DFT results

| compound | symmetry | case | theory | remark | result |
|---|---|---|---|---|---|
| amorphous Si$_3$N$_4$ with 4.3 NH$_2$/nm² and 4.3 NH/nm² | - | band of the N-H stretch of weakly hydrogen-bonded NH bonded to two Si (one mode per cell), 1.2 nm² cell | PBEsol | such values missed their lab check in r2SCAN+rVV10; one small patch, and a learned potential made the glass | harmonic wavenumber 3337 cm-1 |
| otherwise H-covered 3C-SiC(001)-2×1 | - | band of the Si-C stretch of CH bonded to C and Si (mixed with the motion of the slab's own bonds; 2 modes per cell) at the reacting site after the step C2H2(g) → C2H2* (at the two atoms of one dimer (bare Si and bare Si)), 1.5 nm² cell | rev-vdW-DF2 | the product may have lower forms; less sure, as it couples to atoms that were held | harmonic wavenumber (intensity-weighted mean) 702 cm-1 |
| a-SiO$_2$ with 4.1 surface OH sites per nm² | - | band of the symmetric C-H stretch of CH2 bonded to C and Si (mixed with the symmetric C-H stretch of CH2 bonded to two C; one mode per cell) at the reacting site after the step O-H* + Si(nPr)Cl3 → O-Si(nPr)Cl2* + HCl, 1.5 nm² cell | rev-vdW-DF2 | such values missed their lab check in r2SCAN+rVV10; one small patch, and a learned potential made the glass; the product may have lower forms | harmonic wavenumber 2921 cm-1 |
| otherwise H-passivated (110) surface of Si | - | band of the bend of SiH bonded to Ge and two Si (2 modes per cell) at the reacting site before the step GeH3* → GeH* + H2(g) (at two bonded surface atoms (Ge-GeH3 and Ge-H)), 1.3 nm² cell | r²SCAN+rVV10 | - | harmonic wavenumber (intensity-weighted mean) 630 cm-1; harmonic wavenumber with D in place of H 475 cm-1 |
| wurtzite GaN | P63mc | Mg on Ga's site next to interstitial H, charge 0, Cs symmetry, local vibrational mode: the 3rd highest of 4, a bend or wag of H across its bond to N | HSE06 at r²SCAN's lattice | - | harmonic wavenumber 1001 cm-1 |
| fluorinated wurtzite ZnO(10-10), with 11.9 F per nm² | - | band of the antisymmetric Zn-F stretch of F bonded to two Zn (mixed with the antisymmetric Zn-O stretch of O bonded to four Zn; the lower in wavenumber of 2 such; 4 modes per cell), 1.3 nm² cell | rev-vdW-DF2 | such values missed their lab check in r2SCAN+rVV10; less sure, as it couples to atoms that were held | harmonic wavenumber (intensity-weighted mean) 327 cm-1 |
| α-aluminum oxide | - | hydrogen in an interstitial position next to a carbon substitutional on aluminum, charge +2, C1 symmetry, local vibrational mode: the 3rd highest of 6 | PBEsol at r²SCAN's lattice | its lab check passed, but had no case like this; may depend on the cell's size and k-points | harmonic wavenumber 1470 cm-1 |
| gaseous MoOI2 | - | name: diiodooxomolybdenum | ωB97X-D3(BJ) | - | harmonic wavenumber (mode 1 of 6 in ascending order) 54 cm-1; harmonic wavenumber (mode 2 of 6 in ascending order) 90 cm-1; harmonic wavenumber (mode 3 of 6 in ascending order) 168 cm-1; harmonic wavenumber (mode 4 of 6 in ascending order) 216 cm-1; harmonic wavenumber (mode 5 of 6 in ascending order) 315 cm-1; harmonic wavenumber (mode 6 of 6 in ascending order) 1111 cm-1 |
| HZO | Pc, monoclinic | hydrogen in an interstitial position next to a vacant zirconium site, polar orthorhombic phase, Hf and Zr in alternate (001) planes, charge -1, C1 symmetry, local vibrational mode: the highest of 3, mainly a stretch of O-H | RPBE at r²SCAN's lattice | - | harmonic wavenumber 3418 cm-1 |
| InGaZnO4 | P2/m | interstitial F next to interstitial H, Ga and Zn ordered in rows, charge 0, C1 symmetry, local vibrational mode: the highest of 6, mainly a stretch of O-H | PBEsol at r²SCAN's lattice | - | harmonic wavenumber (84-site cell, one k-point) 3411 cm-1 |